Simulation summary

PBEsol ΔSCF on r2SCAN+rVV10 geometries run on Cl-terminated Si(100)-(2×1) (one Cl per dimer atom), surface Cl atom (bonded to Hf of the adsorbate; 2.6 Å above the adsorbate-free surface's top heavy atom) beside reacted HfCp2Me2 (split into C11H13ClHf (with Cl from the slab, with no bond to the surface) and CH3 (on Si)), surface coverage 0.85 nm⁻² (remark: its lab check passed, but had no case like this; other products may be lower) finished: Cl 2p3/2 core-level binding energy (CLBE, from the surface's pre-adsorption vacuum level, aligned to one measured peak) = 203.45 eV
r2SCAN ΔSCF on r2SCAN+rVV10 geometries run on clean (0001) surface of ruthenium, Cl atom (bonded to 3 Ru of the surface; one of 2 alike) of reacted GaCl3 (split into ClGa (on Ru) and 2 × Cl (on Ru)), surface coverage 0.99 nm⁻² (remark: its lab check passed, but had no case like this; other products may be lower) finished: Cl 2p3/2 binding energy (referenced to the Fermi level, calibrated to one measured line) = 198.82 eV
RPBE ΔSCF on r2SCAN+rVV10 geometries run on clean (110) surface of tungsten, Cl atom (in ClSi; bonded to Si) of reacted Si2Cl6 (split into ClSi (on W), Cl2Si (on W) and 3 × Cl (on W)), surface coverage 0.88 nm⁻² (remark: its lab check passed, but had no case like this; other products may be lower) finished: Cl 2p3/2 binding energy (referenced to the Fermi level, calibrated to one measured line) = 199.03 eV
PBEsol ΔSCF on r2SCAN+rVV10 geometries run on hydroxylated (-111) face of monoclinic-phase HfO2 bearing 2.3 terminal and 2.3 bridging OH groups per square nanometer, Cl atom (bonded to Hf of the surface; accepting an H bond from O) of reacted SiH3Cl (split into SiH3 (on Hf and O) and Cl (on Hf)), surface coverage 0.76 nm⁻² (remark: its lab check passed, but had no case like this; other products may be lower) finished: Cl 2p3/2 core-level binding energy (CLBE, from the surface's pre-adsorption vacuum level, aligned to one measured peak) = 202.87 eV
PBEsol ΔSCF on r2SCAN+rVV10 geometries run on TiN(111) slab capped by a complete O plane in place of the next N plane, with one O–H bond per three capping O atoms, Cl atom (bonded to B; accepting an H bond from O; one of 3 alike) of intact adsorbed BCl3, surface coverage 1.08 nm⁻² (remark: its lab check passed, but had no case like this; an idealized termination) finished: Cl 2p3/2 binding energy (referenced to the Fermi level, calibrated to one measured line) = 199.33 eV
HSE06 ΔSCF on r2SCAN+rVV10 geometries run on bare a-InGaZnO4 surface, Cl atom (in a molecule with no bond to the surface; bonded to 2 F) of intact adsorbed ClF3, surface coverage 0.86 nm⁻² (remark: its lab check passed, but had no case like this; one small patch, and a learned potential made the glass; partly dissociated, with a bond stretched by over 18%; at best metastable, as a reacted form is lower; less sure, as electrons probably drifted into a level that the hole pulls down; a charge-transfer final state, so the main line may lie higher) finished: Cl 2p3/2 core-level binding energy (CLBE, from the surface's pre-adsorption vacuum level, aligned to one measured peak) = 210.23 eV
r2SCAN ΔSCF on r2SCAN+rVV10 geometries run on p(2×2)-O/Ir(111) (0.25 ML, fcc hollow), Cl atom (bonded to 2 Ir of the surface) of reacted Cl2 (split into 2 × Cl (on Ir)), surface coverage 0.98 nm⁻² (remark: other products may be lower) finished: Cl 2p3/2 binding energy (referenced to the Fermi level, calibrated to one measured line) = 197.95 eV
PBEsol ΔSCF on r2SCAN+rVV10 geometries run on clean (111) surface of rhodium, Cl atom (bonded to Zr, and to Rh of the surface; one of 4 alike) of intact adsorbed ZrCl4, surface coverage 1.01 nm⁻² (remark: its lab check passed, but had no case like this) finished: Cl 2p3/2 binding energy (referenced to the Fermi level, calibrated to one measured line) = 198.37 eV
RPBE ΔSCF on r2SCAN+rVV10 geometries run on gaseous trichlorooxovanadium (VOCl3), Cl atom (bonded to V; one of 3 alike), isolated gas-phase molecule (remark: its lab check passed, but lacked some of these elements) finished: Cl 2p3/2 binding energy (referenced to the vacuum level, calibrated to one measured line) = 206.11 eV, Cl 2p3/2 core-level shift (CLS) from the line of Cl bound to H in gas-phase HCl = -1.28 eV
r2SCAN ΔSCF on r2SCAN+rVV10 geometries run on α-cristobalite SiO2(101) surface with 4.9 single silanol groups per nm², Cl atom (in C3H7Cl3MoO; bonded to Mo; accepting an H bond from O; one of 3 alike) of the adsorbed product of the step O-MoCl4* + iPrOH → O-MoCl3(OiPr)* + HCl (earlier: MoCl5 binds at O-H and loses Cl as HCl), surface coverage 0.61 nm⁻² (remark: its lab check passed, but had no case like this; the product may have lower forms) finished: Cl 2p3/2 core-level binding energy (CLBE, from the surface's pre-adsorption vacuum level, aligned to one measured peak) = 204.43 eV
PBEsol ΔSCF on r2SCAN+rVV10 geometries run on bare RuAl(110), Cl atom (bonded to Si, and to Ru of the surface; one of 2 alike) of intact adsorbed SiHCl3, coverage 1.00 per nm² (remark: its lab check passed, but had no case like this; at best metastable, as a reacted form is lower) finished: Cl 2p3/2 binding energy (referenced to the Fermi level, calibrated to one measured line) = 200.55 eV
HSE06 ΔSCF on r2SCAN+rVV10 geometries run on pristine monoclinic ZrO2(-111), Cl atom (in AlCl2; bonded to Al) of reacted AlCl3 (split into AlCl2 (on O and Zr) and Cl (on Zr)), surface coverage 0.75 nm⁻² (remark: its lab check passed, but had no case like this; other products may be lower) finished: Cl 2p3/2 core-level binding energy (CLBE, from the surface's pre-adsorption vacuum level, aligned to one measured peak) = 203.81 eV